Q: What does ωB97M(2)//PBE0-D3(BJ) give for the gas-phase reaction SiMe3(NEt2) + NH3 → SiMe2(NH2)(NEt2) + CH4?
A: The reaction enthalpy at 298 K is -66.8 kJ/mol.

Task: estimate the PBEsol result for the hcp Ru(0001) / about 10 Å of melt-quenched Ti3SiN4 / hcp Ru(0001) junction (the lowest in energy of 3 small samples, listed from the bottom up, close-packed rows parallel) (remark: the same calculation in r2SCAN missed its lab check; a learned potential made the glass).
Answer: rigid work of separation (at the weakest rigid cut) 3.93 J/m², relaxed work of separation (at the weakest rigid cut) 2.94 J/m², rigid work of separation (between the lower Ru and the Ti3SiN4) 3.93 J/m² and rigid work of separation (between the Ti3SiN4 and the upper Ru) 4.39 J/m²

Task: estimate the r2SCAN ΔSCF on r2SCAN+rVV10 geometries result for a C atom (in C8H25N4Sn; bonded to 3 H and N; one of 8 alike) of reacted Sn(NMe2)4 (turned into C8H25N4Sn (with H from the slab, on Hf and O)) on hydroxylated monoclinic HfO2(-111), with 2.3 terminal OH and 2.3 bridging OH per nm² (coverage 0.76 per nm²) (remark: not checked against measurements; other products may be lower).
Answer: core-level C 1s binding-energy shift (relative to C bonded to 3 H and N in gaseous Sn(NMe2)4) -0.41 eV, initial-state part of the C 1s shift (relative to C bonded to 3 H and N in gaseous Sn(NMe2)4) 0.80 eV and final-state (screening) part of the C 1s shift (relative to C bonded to 3 H and N in gaseous Sn(NMe2)4) -1.21 eV

Q: What does rev-vdW-DF2 give for Si in place of one Ti atom 4.0 Å below the Al-terminated Al3Ti(110) surface (Si relaxes off the site)?
A: The height of Si above the clean surface's top atoms is -2.42 Å, the displacement of Si from the lattice site is 1.61 Å, the distance from Si to the nearest Al is 2.51 Å, the distance from Si to the nearest Ti is 2.85 Å, the Bader charge of Si is -1.58 e and the largest displacement of a host atom is 1.20 Å.

Q: What does HSE06 give for an interstitial zirconium atom in silicon (overall spin moment 3 μB when the defect charge is +1, 2 μB when it is 0) (remark: the spin is unsure; such values missed their lab check)?
A: The emission width at 0 K (electron capture at charge +1) is 0.09 eV and the emission width at 0 K (hole capture at charge 0) is 0.10 eV.

Task: estimate the HSE06 result for a vacancy of Ge next to interstitial F in zinc-blende SiGe (F-43m) (an ordered alloy, charge -2, spin 1/2, about Cs symmetry, nucleus: Si with 1 F at 1.62 Å and 3 Si at 2.33 to 2.34 Å, part of the defect, 4.12 Å from the atom with the most spin) (remark: the isotropic part lacks core polarization).
Answer: principal ²⁹Si hyperfine value (smallest in size) -0.18 MHz, principal ²⁹Si hyperfine value (middle in size) 0.29 MHz and principal ²⁹Si hyperfine value (largest in size) -1.24 MHz

Q: What does rev-vdW-DF2 give for the Ti(NO<sub>3</sub>)<sub>4</sub> crystal (4 formula units per primitive cell of the P21/c molecular crystal) (remark: this method missed its lab check on differences between like compounds; this functional's sublimation energies depend on the pseudopotentials)?
A: The static sublimation energy (no vibrations) is 75.5 kJ/mol, the sublimation enthalpy at 298 K is 70.3 kJ/mol, the energy to separate the crystal into unrelaxed molecules is 78.1 kJ/mol and the energy change of a free molecule on relaxing from its shape in the crystal is -2.6 kJ/mol.

Q: What does r2SCAN+rVV10 give for polar orthorhombic Hf<sub>0.5</sub>Zr<sub>0.5</sub>O<sub>2</sub> (space group Pca2_1) with 12.5% of the cations replaced by Al and 6.25% of the anions replaced by F (fully relaxed Hf<sub>14</sub>Zr<sub>14</sub>Al<sub>4</sub>O<sub>60</sub>F<sub>4</sub> supercell, one special quasi-random structure) (remark: a more distorted form of the stress-free polar phase is lower)?
A: The volume per cation site is 33.22 Å³ and the mean polar displacement of the anions from their fluorite sites is 0.195 Å.

Q: What does HSE06 give for Cl_O in amorphous Ga-Zn oxide (Ga:Zn = 5:1) (Ga–O bond distances of 1.84, 1.92 and 1.96 Å at this oxygen site before the defect is introduced) (remark: a learned potential made the glass; not checked against measurements; one site in one model)?
A: The reaction energy of filling the O vacancy (negative if favourable) (from ½Cl2, charge 0 when empty and +1 when filled, Fermi level at the conduction band minimum) is -1.34 eV and the reaction energy of filling the O vacancy (negative if favourable) (from ½Cl2, charge +2 when empty and +1 when filled, Fermi level at the conduction band minimum) is -1.63 eV.

Q: What does r2SCAN + transition-state theory with r2SCAN vibrations give for a platinum self-interstitial in AlPt (#198) (remark: this method missed its lab check on diffusion in compounds)?
A: The log10 of the defect's own diffusion coefficient in cm²/s at 300 °C is -10.6.

Task: estimate the r2SCAN+rVV10 result for monoclinic (P21/c) HfO2 with Y on 6.25% of the cation sites and Nb on 6.25% of the cation sites (clamped to the polar phase's (001) plane at +2% biaxial strain, in its own lowest orientation, one quasi-random Hf28Y2Nb2O64 cell).
Answer: density 9.563 g/cm³ and effective polar phonon frequency 338 cm-1

Q: What does DD-RSH-CAM give for silicon-site phosphorus in α-silicon nitride (#159) (6c site, 4-fold coordinated by nitrogen, average site–N distance 1.73 Å) (remark: this method missed its lab check)?
A: The transition level above valence band (+1/-1) is 4.97 eV and the transition level below conduction band (+1/-1) is 2.28 eV.

Task: estimate the RPBE//r2SCAN+rVV10 result for the reaction PH3(g) + H* → PH2* + H2(g) (exchange with a surface group; the molecule's H atom bonds to the surface group's H atom, and the rest of the molecule stays on the surface) at a surface P atom on H-covered 2×2 In<sub>0.5</sub>Ga<sub>0.5</sub>P(001) surface (one H per dimer, 1.28 nm² cell) (remark: not checked against measurements; one random arrangement of the alloy).
Answer: adsorption energy before reaction (negative if bound) 0.11 eV, reaction energy (from the separated reactants to the separated products) 0.72 eV, reaction energy (from the separated reactants to the adsorbed products, before desorption) 0.70 eV and desorption energy of the gaseous product 0.01 eV

Task: estimate the r2SCAN with HSE06 band edges result for an interstitial chlorine atom in boron carbide (#8) (remark: a lower state may be missing; the host's gap may be too narrow).
Answer: transition level above valence band (-2/-3) 3.13 eV and transition level below conduction band (-2/-3) 0.67 eV

Task: estimate the PBEsol ΔSCF on HSE06 geometries result for a Hf atom (bonded to 8 O at 2.07 to 2.50 Å; 4.8 Å into the amorphous HfO2 from the SiO2/HfO2 interface nearest the channel's lower face) in a stack of HfO<sub>2</sub>/SiO<sub>2</sub>/Si(001) stack with Al doping in the dielectric (remark: atoms' shifts narrowly missed their lab check; one small model of the interface; a final state kept from drawing electrons into an empty level; the frozen core made Hf's shifts 21% too large in test molecules).
Answer: core-level Hf 4f binding-energy shift (relative to the mean line inside the amorphous HfO2) 0.18 eV, initial-state part of the Hf 4f shift (relative to the mean line inside the amorphous HfO2) 0.25 eV and final-state (screening) part of the Hf 4f shift (relative to the mean line inside the amorphous HfO2) -0.07 eV

Q: What does HSE06 give for a near-interface Ga dangling bond with three As back-bonds at HfO<sub>2</sub>/GaAs(110) (1.0 Å into the GaAs from interface 1, the upper (110) face of GaAs against HfO2, total charge 0, reaction: Ga• + H2 → Ga-H + H) (remark: one path at one site in one model; the H2 is bound to the site; the released atom ends up bonded, not free; an end point may not be fully relaxed; not checked against measurements)?
A: The forward barrier is 0.73 eV.